formula & space group & theory & remark & mixing enthalpy with respect to R-3c Y2O3 and R-3c Ga2O3 [meV atom⁻¹] \\
\hline
Ga3YO6 & R3 & PBEsol & doubtful: it includes the strain energy of another functional's geometry & 44.23 \\